Crystal; Symmetry; Case; Functional; Result
monoclinic Sr₅MgO₆; C2/m, monoclinic; (100)-plane biaxial strain: +3%, cell clamped out of plane; r2SCAN+D3(BJ)-ATM; "energy relative to the unstrained cell 19.91 meV/atom; mean in-plane stress, positive in tension 6.347 GPa"
hexagonal Sc₅C₃N; P6₃mc, hexagonal; shear strain of +3% between the [0001] and [11̄00] directions; r2SCAN; "energy relative to the unstrained cell 2.009 meV/atom; shear stress 1.412 GPa"
monoclinic TiTa₄Mo; C2/m, monoclinic; uniaxially strained by -0.75% along [100]; EAM (force field); "energy relative to the unstrained cell 0.475 meV/atom; uniaxial stress, positive in tension -1.153 GPa"
tetragonal Ag₄Cl₃Br; I4̄2m, tetragonal; uniaxially strained by +1.5% along [001]; r2SCAN+D3(BJ)-ATM; "energy relative to the unstrained cell -0.002 meV/atom; uniaxial stress, positive in tension 0.000 GPa"